DFT results

r2SCAN meta-GGA gives BaCaLuHO<sub>3</sub> in Pnma, no. 62 a volume of 15.2 Å³/atom.
r2SCAN meta-GGA gives KIr2O4 in P21/m a volume of 14.9 Å³/atom.